{"compound": "trigonal zirconium nitride (Zr₂N)", "space_group": "#164", "system": "(101̄0) face, thickness t = 14.1 Å", "method": "PBEsol", "density of states within about 0.2 eV of the Fermi energy [states/eV per atom]": 1.091}
{"compound": "rhombohedral intermetallic Rh₂Pd₃", "space_group": "#166", "system": "(101̄1) face, thickness t = 9.4 Å", "method": "optB88-vdW", "density of states within about 0.2 eV of the Fermi energy [states/eV per atom]": 1.718}
{"compound": "orthorhombic Sc₃As₂S", "space_group": "#71", "system": "(010) face, thickness t = 5.3 Å", "method": "PBEsol", "density of states within about 0.2 eV of the Fermi energy [states/eV per atom]": 0.362}
{"compound": "monoclinic molybdenum rhenium selenide (Mo₂ReSe₆)", "space_group": "#8", "system": "2D sheet, 2-layer", "method": "WC", "density of states within about 0.2 eV of the Fermi energy [states/eV per atom]": 0.487}
{"compound": "orthorhombic yttrium carbide (Y₃C)", "space_group": "#71", "system": "(010) face, thickness t = 7.4 Å", "method": "r2SCAN", "density of states within about 0.2 eV of the Fermi energy [states/eV per atom]": 0.785}
{"compound": "monoclinic niobium tungsten sulfide (NbW₃S₈)", "space_group": "#6", "system": "2D sheet, 1L", "method": "v2-sregTM", "density of states within about 0.2 eV of the Fermi energy [states/eV per atom]": 0.287}
{"compound": "monoclinic titanium molybdenum niobium carbide (TiMo₂NbC₄)", "space_group": "#12", "method": "PBEsol", "density of states within about 0.2 eV of the Fermi energy [states/eV per atom]": 0.274, "isotropic shear modulus μ (Hill approximation) [GPa]": 215.4, "VRH Young's modulus [GPa]": 529.6, "Poisson's ratio (Voigt–Reuss–Hill average)": 0.229, "vL (polycrystal) [km s⁻¹]": 8.932, "aggregate shear-wave velocity VS [km s⁻¹]": 5.293}
{"compound": "hexagonal intermetallic MnNiSn", "space_group": "#194", "method": "rMS-RPBEl", "density of states within about 0.2 eV of the Fermi energy [states/eV per atom]": 0.597, "near-EF spin polarization [%]": -51.98, "maximum site-projected spin moment [μ_B]": 3.679}
{"compound": "CaBSi", "space_group": "P-6m2", "method": "r2SCAN-L", "density of states within about 0.2 eV of the Fermi energy [states/eV per atom]": 0.326, "mean carrier speed at the Fermi energy [10⁵ m/s]": 6.002}
{"compound": "orthorhombic molybdenum cobalt nickel silicide (MoCoNi₂Si₅)", "space_group": "#44", "system": "(010) face, thickness t = 5.7 Å", "method": "LDA", "density of states within about 0.2 eV of the Fermi energy [states/eV per atom]": 0.501}
{"compound": "tetragonal samarium manganese silicide (SmMnSi)", "space_group": "#129", "method": "TM", "density of states within about 0.2 eV of the Fermi energy [states/eV per atom]": 2.264, "near-EF spin polarization [%]": 53.28, "maximum site-projected spin moment [μ_B]": 5.404}
{"compound": "TiVC", "space_group": "R3m", "system": "(11-20) surface, 7.5 Å film", "method": "rVV10", "density of states within about 0.2 eV of the Fermi energy [states/eV per atom]": 0.998}
{"compound": "rhombohedral intermetallic Pd₆Ga₈Al", "space_group": "#148", "system": "(101̄1) face, thickness t = 11.7 Å", "method": "PBEsol", "density of states within about 0.2 eV of the Fermi energy [states/eV per atom]": 0.331}
{"compound": "tetragonal uranium cobalt phosphide (UCoP₂)", "space_group": "#129", "system": "(100) face, thickness t = 5.5 Å", "method": "PBEsol+SOC", "density of states within about 0.2 eV of the Fermi energy [states/eV per atom]": 1.773, "maximum site-projected spin moment [μ_B]": 1.594, "maximum on-site orbital magnetic moment (absolute value) [μ_B]": 1.705}
{"compound": "Ag2PdSn", "space_group": "P-6m2", "system": "(11-20) surface, 7.5 Å film", "method": "r2SCAN+SOC", "remark": "doubtful", "density of states within about 0.2 eV of the Fermi energy [states/eV per atom]": 0.449}
{"compound": "hexagonal Ti₄SiC₂S", "space_group": "#187", "method": "r2SCAN+D3(BJ)-ATM", "density of states within about 0.2 eV of the Fermi energy [states/eV per atom]": 0.355}
{"compound": "tetragonal titanium rhodium antimonide (Ti₅RhSb₂)", "space_group": "#140", "system": "(101) face, thickness t = 6.9 Å", "method": "PBEsol", "density of states within about 0.2 eV of the Fermi energy [states/eV per atom]": 1.506}
{"compound": "triclinic intermetallic V₂Mo₁₃", "space_group": "#2", "system": "(001) face, thickness t = 12.7 Å", "method": "HSE06", "density of states within about 0.2 eV of the Fermi energy [states/eV per atom]": 0.535}
{"compound": "monoclinic hafnium nickel germanide (Hf₂NiGe₂)", "space_group": "#12", "method": "PBEsol", "density of states within about 0.2 eV of the Fermi energy [states/eV per atom]": 0.503, "isotropic shear modulus μ (Hill approximation) [GPa]": 82.79, "VRH Young's modulus [GPa]": 212.3, "Poisson's ratio (Voigt–Reuss–Hill average)": 0.282, "vL (polycrystal) [km s⁻¹]": 4.853, "aggregate shear-wave velocity VS [km s⁻¹]": 2.673}
{"compound": "Nb3Ru4Al", "space_group": "P4/mmm", "system": "(110) surface, 4.3 Å film", "method": "r2SCAN", "density of states within about 0.2 eV of the Fermi energy [states/eV per atom]": 0.799}
{"compound": "monoclinic intermetallic Nb₂W₆Mo₃", "space_group": "#12", "system": "(110) face, thickness t = 4.4 Å", "method": "r2SCAN", "density of states within about 0.2 eV of the Fermi energy [states/eV per atom]": 0.955}
{"compound": "SrZn2In", "space_group": "R3m", "method": "r2SCAN", "density of states within about 0.2 eV of the Fermi energy [states/eV per atom]": 0.407, "mean carrier speed at the Fermi energy [10⁵ m/s]": 6.798}
{"compound": "Hf2ZnSi", "system": "(010) film, about 9 Å thick (on the ordered crystal's own axes), with Hg for the outermost Zn", "method": "r2SCAN", "density of states within about 0.2 eV of the Fermi energy [states/eV per atom]": 0.801}
{"compound": "intermetallic Fe₄Al₃", "system": "thin (001)-oriented layer, approximately 10 Å thick, {100} in cubic notation, with indium replacing the outermost aluminum", "method": "WC", "density of states within about 0.2 eV of the Fermi energy [states/eV per atom]": 0.730, "near-EF spin polarization [%]": -27.13, "maximum site-projected spin moment [μ_B]": 2.282}